Within r2SCAN+rVV10, the ligand transfer F* + Ga(NMe2)3 → NMe2* + GaF(NMe2)2, which hands NMe2 to a top Zr atom (originally bonded to 6 F) on (100) face of β-ZrF4 (1.54 nm² surface cell) is found to have a N-Zr separation at the saddle point (bond formed in the reaction) of 2.08 angstrom, a Ga-F separation at the saddle point (bond formed in the reaction) of 1.92 angstrom, a Ga-N separation at the saddle point (bond broken in the reaction) of 2.70 angstrom, a F-Zr separation at the saddle point (bond broken in the reaction) of 2.12 angstrom and a minimum possible magnitude of the TS imaginary frequency of 78 cm-1.